{"formula": "strontium manganese rhenium oxide Sr₂MnReO₆", "sg": "No. 14", "xc": "DFT-r2SCAN", "E_f [eV/atom]": -2.50}
{"formula": "scandium tantalum oxide ScTaO₄", "sg": "No. 30", "case": "(0 1 0) surface, O-terminated, with O and ScTa beneath", "xc": "DFT-r2SCAN", "offset of occupied surface levels above the VB edge [eV]": 0.28, "unoccupied surface-state position below the conduction band edge [eV]": 0.14, "scalar surface stress ½ Tr f (positive if tensile) [N/m]": -3.0}
{"formula": "strontium hafnium oxide Sr₂Hf₃O₈", "sg": "No. 12", "case": "Tm-for-Sr substitution (Tm(Sr)), in the growth that favours it most", "xc": "r²SCAN with HSE06 band edges", "remark": "further charges may be stable", "formation energy at the VBM for charge state +1 [eV]": -3.99, "formation energy at the VBM for charge state 0 [eV]": 1.21}
{"formula": "In₄SbAs₃", "sg": "No. 215", "case": "single aluminum impurity atom", "xc": "r²SCAN+rVV10", "remark": "it replaces In", "solution enthalpy at the solid solubility limit [eV]": 0.20, "volume change [Å³ per solute atom]": -12.4}
{"formula": "tetragonal AgGaS₂", "case": "(1 0 1) surface, Ag-terminated, with S beneath, from the bulk band edges", "xc": "DFT-HSE06", "VBM depth below vacuum [eV]": 6.19}
{"formula": "Zr2Pt2GaBi", "sg": "I-42d", "case": "Ga vacancy", "xc": "r²SCAN with HSE06 band edges", "remark": "further charges may be stable", "(0/-1) level relative to the valence band maximum [eV]": 0.72, "(0/-1) level's depth below the conduction band minimum [eV]": 0.53, "(-1/-2) level relative to the valence band maximum [eV]": 0.81, "(-1/-2) level's depth below the conduction band minimum [eV]": 0.44, "(-2/-3) level relative to the valence band maximum [eV]": 0.96, "(-2/-3) level's depth below the conduction band minimum [eV]": 0.28}
{"formula": "orthorhombic PbBr₂", "case": "(1 0 0) surface, Br-terminated, with Pb and Br beneath", "xc": "r²SCAN+rVV10", "unoccupied surface-state position below the conduction band edge [eV]": 0.26, "scalar surface stress ½ Tr f (positive if tensile) [N/m]": 0.8}
{"formula": "inverse spinel MgGa₂O₄", "sg": "No. 74", "case": "Mg self-interstitial (Mgᵢ), in the growth that favours it most", "xc": "r²SCAN with HSE06 band edges", "remark": "further charges may be stable", "defect formation energy at mid-gap [eV]": 1.51}
{"formula": "indium aluminum antimonide InAlSb₂", "sg": "No. 122", "case": "Mg-for-In substitution (Mg(In)), in the growth that favours it most", "xc": "r²SCAN+rVV10 with HSE06 band edges", "formation energy at the VBM for charge state 0 [eV]": 0.76, "formation energy at the VBM for charge state -1 [eV]": 0.78}
{"formula": "β-Ca₃N₂", "case": "N self-interstitial (Nᵢ)", "xc": "DD-RSH-CAM", "(+1/0) level relative to the valence band maximum [eV]": 1.62, "(+1/0) level's depth below the conduction band minimum [eV]": 0.41, "(0/-1) level relative to the valence band maximum [eV]": 1.84, "(0/-1) level's depth below the conduction band minimum [eV]": 0.19}
{"formula": "SrLaCoO4", "sg": "I4mm", "case": "(110) surface, ending in half a plane of O over SrLaCoO2, from the bulk band edges", "xc": "r²SCAN+U", "VBM depth below vacuum [eV]": 5.63}
{"formula": "Sr3Cr2O8", "sg": "R-3m", "case": "(01-15) surface, ending in O over 2 O", "xc": "DFT-r2SCAN", "vacuum work function [eV]": 4.02}
{"formula": "strontium chromium oxide SrCr₂O₄", "sg": "No. 59", "case": "single Cr ↔ Sr site swap, charge: 0", "xc": "r²SCAN+U", "energy required to interchange two atoms on nearby lattice sites [eV]": 5.68}
{"formula": "m-HfO₂", "case": "Al–Sn complex (Al(Hf)–Sn(Hf))", "xc": "DFT-HSE06", "pairing energy ((Al(Hf)–Sn(Hf)) (q = 0) formed from Al(Hf) (q = 0) + Sn(Hf) (q = 0), positive means attraction) [eV]": 0.07, "pairing energy ((Al(Hf)–Sn(Hf)) (q = -1) formed from Al(Hf) (q = -1) + Sn(Hf) (q = 0), positive means attraction) [eV]": 0.09, "pairing energy ((Al(Hf)–Sn(Hf)) (q = -3) formed from Al(Hf) (q = -1) + Sn(Hf) (q = -2), positive means attraction) [eV]": 0.23}
{"formula": "BaCaMgAsP", "sg": "No. 36", "case": "C-for-P substitution (C(P))", "xc": "r²SCAN+rVV10 with HSE06 band edges", "(0/-1) level relative to the valence band maximum [eV]": 0.65, "(0/-1) level's depth below the conduction band minimum [eV]": 0.67}
{"formula": "half-Heusler MgAuSn", "case": "(1 1 1) surface, Sn-terminated, with Au beneath and, on the other side, Mg-terminated, with Au beneath", "xc": "DFT-r2SCAN", "average surface energy [J/m2]": 0.85, "mean tensile surface stress averaged over in-plane directions [N/m]": -0.7}